At the DFT-PBEsol level, the (010) surface plane of AgInZrTe3 in P21/m (slab thickness = 6.1 Å) shows a work function of 4.73 eV.